pyrite-type PbO2 (Pa-3), Ge substituting for Pb, 1 in 16; HSE06 (remark: doubtful: it includes the strain energy of another functional's geometry); ΔE_sub -1.7 eV
RuRhAlSi (F-43m), (110) surface plane, 6.2 Å film; vdW-DF3-opt1; work function 5.0 eV
MnFe2Pt (I4/mmm), (100) surface, 3.6 Å film; HSE06 (remark: not the ground state); density of states N(E) averaged over approximately EF ± 0.2 eV 0.266 states/eV per atom; spin polarisation of the electronic states near the Fermi level -19.95 %; maximum atom-resolved spin moment 4.330 μB
ordered In0.5Al0.5Cl3, Se replacing Cl (Se_Cl) in a sheet, 1 in 24; TM (remark: doubtful); ionisation energy 7.3 eV
Al (I4/mmm), In substituting for Al, 1 in 36; HLE17; density of states N(E) averaged over approximately EF ± 0.4 eV 0.386 states/eV per atom
TiVMoCo (P4mm), (110) surface, 10.6 Å film; r2SCAN; surface formation energy 2.4 J/m²
Ga3NPAs (P3m1), neutral H interstitial, 48-atom cell; r2SCAN (remark: doubtful: the moment doesn't fit the electron count, so bands are partly filled on this k-mesh); total spin moment ms of the cell 0.556 μB; maximum atom-resolved spin moment 0.041 μB
TlSe-type In0.5Ga0.5Te (I4/mcm), Re replacing Ga (Re_Ga), 1 in 8; PBEsol; calculated energy separation between the highest filled and lowest empty states 0.000 eV
Nb2VWC3 (R3m), (11-20) surface plane, 4.6 Å film; r2SCAN; work function 3.8 eV
Heusler ScAu2Al, (110) surface plane, 11.5 Å film; HSE06; work function 4.0 eV
ordered SnS0.5Te0.5 (Pmc21), (010) surface plane, 13.8 Å film; HSE06; electron affinity χ 4.1 eV
Co5Al (P-62m), (10-10) surface plane, 7.4 Å film; HSE06 (remark: doubtful: it includes the strain energy of another functional's geometry); surface formation energy 1.5 J/m²